rev-vdW-DF2 gives ordered In₀.₅Ga₀.₅S₀.₅Se₀.₅ [R3m] (under biaxial strain of -2% in the (0001) plane) an energy relative to the unstrained structure of 6.635 meV per atom and a mean in-plane normal stress in the tension-positive convention of -2.016 GPa.

r2SCAN predicts that HZnOF [Pnma] (shear strain of +4.5% between the [100] and [010] directions) has an energy relative to the unstrained structure of 2.107 meV per atom and a τ of 1.601 GPa.

PBEsol gives NaCuC₂ [P4/mmm] (under biaxial strain of +1% in the (110) plane) an energy relative to the unstrained structure of 2.600 meV per atom and a mean in-plane normal stress in the tension-positive convention of 2.397 GPa.

PBEsol gives Sc₂SSe₂ [Immm] (+3% (001) biaxial strain, out-of-plane dimension fixed) an energy relative to the unstrained structure of 19.54 meV per atom and a mean in-plane normal stress in the tension-positive convention of 4.554 GPa.

PET-OMat-S+D3(BJ) (machine-learned potential) gives geikielite (MgTiO₃) (under biaxial strain of +2% in the (112̄0) plane) an energy relative to the unstrained structure of 7.284 meV per atom and a mean in-plane normal stress in the tension-positive convention of 5.503 GPa.

r2SCAN predicts that AgCuHgSnS4 [I-4] (+1.5% biaxial strain in the (100) plane, other dimensions held) has an energy relative to the unstrained structure of 4.138 meV per atom and a mean in-plane normal stress in the tension-positive convention of 1.866 GPa.

AM05 gives CdSiPBi [I212121] (+1.2% uniaxial strain along [010]) an energy relative to the unstrained structure of 0.550 meV per atom and a uniaxial tensile stress (negative in compression) of 0.581 GPa.

PBEsol+D3(BJ) predicts that α-CdP₂ (-1.5% [010] uniaxial strain) has an energy relative to the unstrained structure of 0.947 meV per atom and a uniaxial tensile stress (negative in compression) of -0.841 GPa.

MACE-MPA-0 (machine-learned potential) predicts that Nb₃Au₂ [I4/mmm] (under biaxial strain of +1.2% in the (001) plane) has an energy relative to the unstrained structure of 4.280 meV per atom and a mean in-plane normal stress in the tension-positive convention of 3.171 GPa.

r2SCAN+D3(BJ) predicts that ordered InTe₀.₅Se₀.₅ [Cm] (+2% [010] uniaxial strain) has an energy relative to the unstrained structure of 1.612 meV per atom and a uniaxial tensile stress (negative in compression) of 0.862 GPa.

PET-OMat-S (machine-learned potential) predicts that Ba₄Hf₃O₁₀ [I4/mmm] (shear strain of +0.75% between the [100] and [001] directions) has an energy relative to the unstrained structure of 0.176 meV per atom and a τ of 0.478 GPa.

PET-OMat-S+D3(BJ) (machine-learned potential) predicts that Sc₂O₂S [P3̄m1] (-3% [0001] uniaxial strain) has an energy relative to the unstrained structure of 6.833 meV per atom and a uniaxial tensile stress (negative in compression) of -5.407 GPa.

LDA predicts that TlInZnSiTe₄ [I222] (+1.5% [100] uniaxial strain) has an energy relative to the unstrained structure of 1.099 meV per atom and a uniaxial tensile stress (negative in compression) of 0.909 GPa.

CHGNet 0.3.0+D3(BJ) (machine-learned potential) gives ordered Sc₀.₆Al₀.₄N [R3̄m] (+3% (0001) biaxial strain, out-of-plane dimension fixed) an energy relative to the unstrained structure of 22.73 meV per atom and a mean in-plane normal stress in the tension-positive convention of 12.05 GPa.

r2SCAN gives Ge₅Si [P3m1] (+1.6% uniaxial deformation along [0001], cell otherwise fixed) an energy relative to the unstrained structure of 2.674 meV per atom and a uniaxial tensile stress (negative in compression) of 2.626 GPa.

PBEsol gives ordered CsGaBr₀.₅Cl₂.₅ [P1] (under biaxial strain of -1% in the (001) plane) an energy relative to the unstrained structure of 0.381 meV per atom and a mean in-plane normal stress in the tension-positive convention of -0.177 GPa.